First-principles data

compound	space group	system	theory	remark	result
freestanding (110)-oriented ZrO2 thin film 8 cation layers thick, cut from the ferroelectric orthorhombic Pca2_1 phase	-	polar axis c, with 3 × (O added as a peroxide) on each face per 37 Å² cell	one-shot HSE06 on r2SCAN+rVV10 orbitals and geometries	not checked against measurements	surface energy σ (mean of both faces, relative to the crystal and free O2 at 0 K) 2.26 J/m^2; energy measured from the monoclinic (P21/c) bulk and a reservoir of free O2 at 0 K 718.3 meV per cation; bulk energy difference ΔE, parent phase minus monoclinic (P21/c) phase 62.4 meV per cation; chemisorption energy per O from O2 as a peroxo species on the bare film (negative when favoured) 0.565 eV; change in ionization potential relative to the bare film (from the bulk VBM, averaged over both surfaces) 1.98 eV
unsupported ultrathin film of rutile-phase TiO2 (P42/mnm) consisting of 6 cation planes parallel to (101)	-	2×1 cell, with 2 NH3 taken up on each face per 50 Å² cell	one-shot HSE06 on r2SCAN+rVV10 orbitals and geometries	not checked against measurements	surface energy σ (mean of both faces, relative to the crystal and free NH3 at 0 K) 0.38 J/m^2; mean NH3 uptake energy per molecule, relative to the adsorbate-free film (negative if downhill) -1.134 eV
a free-standing (001) film of 6 cation layers cut from monoclinic (P21/c) HfO2	-	1×2 cell, bare	PBEsol on r2SCAN+rVV10 geometries	not checked against measurements	surface energy σ (mean of both faces) 1.59 J/m^2; relative energy with the bulk monoclinic (P21/c) phase set to zero 436.7 meV per cation; unsigned vacuum potential jump ΔV_vac between opposite faces 0.00 eV
freestanding (101)-oriented Hf0.5Zr0.5O2 thin film 8 cation layers thick, cut from the ferroelectric orthorhombic Pca2_1 phase	-	polar axis c, Hf and Zr in alternate planes, with 1 H2O taken up on each face and 1 × (H⁺ taken off on the positive face and H⁺ added on the negative face) per 37 Å² cell	HSE06 on r2SCAN+rVV10 geometries	not checked against measurements	surface energy σ (mean of both faces, relative to the crystal and free H2O at 0 K) 0.85 J/m^2; energy measured from the monoclinic (P21/c) bulk and a reservoir of free H2O at 0 K 309.5 meV per cation; bulk energy difference ΔE, parent phase minus monoclinic (P21/c) phase 66.5 meV per cation; total adsorption energy E_ads of H2O per cell, referenced to the clean film (negative = exothermic) -4.361 eV
Mo3Al	Pm-3n	(111) surface, outer planes as cut: Mo3/Al/Mo3/Al at depths of 0.0/0.7/1.4/2.1 Å	optB88-vdW//rev-vdW-DF2	not checked against measurements	surface energy σ (at mid-range chemical potentials) 3.36 J/m^2